First-principles data

HSE06 predicts that a nanosheet of tantalum rhodium sulfide (TaRhS4) has a calculated bandgap energy of 1.11 eV.

PBEsol predicts that aluminum orthophosphate [P2_1] has a calculated bandgap energy of 5.50 eV. Experiment gives AlPO4 (phase not stated) an optical gap of 8.1 eV.

GW (G0W0 from PBEsol) gives scandium aluminum indium nitride (Sc2AlInN4) [Pmmm] a calculated bandgap energy of 1.92 eV.

HSE06 gives In4Sb3N [P-43m] a calculated bandgap energy of 0.00 eV.